Computed values

[PBEsol] YbOs2 in P63/mmc, V(Os)^{0} defect (6-fold site), 36-atom simulation cell: electronic density of states near the Fermi level (within about 0.4 eV) = 3.094 states/eV per atom
[HSEsol] Hf5NbN6 in P-6m2: electronic density of states near the Fermi level (within about 0.4 eV) = 0.210 states/eV per atom
[PBEsol] Sc2ZrCoCu2Al3 in Amm2, V(Zr)^{0} defect, 36-atom simulation cell: electronic density of states near the Fermi level (within about 0.4 eV) = 0.846 states/eV per atom
[PBEsol] Ga2Al3N3P2 in R3m: electronic density of states near the Fermi level (within about 0.4 eV) = 0.103 states/eV per atom
[r2SCAN] RuB2 in Pmmn, Pt substituting for Ru, 1 in 8: electronic density of states near the Fermi level (within about 0.4 eV) = 0.310 states/eV per atom
[HSE06] Zr2PtSi2 in P4/mbm: electronic density of states near the Fermi level (within about 0.4 eV) = 0.316 states/eV per atom
[optB88-vdW] NbSnPt2S8 in C2/m, V(S)^{0} defect (site 3 of 4), 24-atom simulation cell: electronic density of states near the Fermi level (within about 0.4 eV) = 0.347 states/eV per atom
[r2SCAN] Mg4La2PtCu in Amm2: electronic density of states near the Fermi level (within about 0.4 eV) = 0.560 states/eV per atom